baddeleyite-type HfO2, Ta-on-Hf substitution neighboring a Mg-on-Hf substitution (TaHf–MgHf), charge -2, spin 1/2, about C1 symmetry, nucleus: Ta with 7 O at 1.98 to 2.25 Å, part of the defect and with the most spin | DD-PBE0 on HSE06 geometries (remark: transition-metal guests' couplings missed their lab check; the orbital term is left out, and may be large; the isotropic part lacks core polarization) | axial ¹⁸¹Ta hyperfine coupling b (A∥ = a + 2b) -69.6 MHz